DFT results

Formula; Space group; Method; Lowest optical phonon frequency at Γ (imaginary shown as negative) [1/cm]
YPtAs; P63mc, No. 186; r2SCAN meta-GGA; 63.62